Compound & Case & Method & Remark & Initial-state O 1s binding energy relative to the average for oxygen in the defect-free film [eV] & Defect-induced initial-state shift in the O 1s binding energy of the same atom [eV] \\
\hline
a-In–Ga–Zn–O with cation ratio In:Ga:Zn = 3:1:2 & O atom (bonded to 3 In and 1 Zn; to 2 In and 1 Zn without the defect; 3.79 Å from the defect) at interstitial H (charge -1; as a hydroxyl; nearest metals Ga at 2.5 Å, In at 2.8 Å, Zn at 2.8 Å, Zn at 3.2 Å and Ga at 3.3 Å) & r²SCAN & not checked against measurements; a learned potential made the glass; it may ionize in a larger cell; metals trap two of the electrons, and in HSE06 such forms are almost never as stable as charge +1; without the cell's charged background, about 0.2 eV higher per unit of positive charge; with the core hole its sign may differ & -0.05 & 0.22 \\
amorphous InGaZnO4 & O atom (bonded to 2 Ga and 1 Zn; 2.73 Å from the defect) at interstitial H (charge -1; as H on metal; nearest metals In at 1.9 Å, In at 1.9 Å, Ga at 2.8 Å, Ga at 2.8 Å and Zn at 3.2 Å) & r²SCAN & not checked against measurements; a learned potential made the glass; usually not the lowest form at this charge; includes a lasting rearrangement of the glass; without the cell's charged background, about 0.2 eV higher per unit of positive charge; with the core hole its sign may differ & 0.06 & -0.05 \\